DFT results

Calculations on a two-dimensional (2D) nanosheet of trigonal PtS2 [P-3m1] (1 layer thick) with DFT (LDA) yield a cleavage energy of 0.3 J/m^2.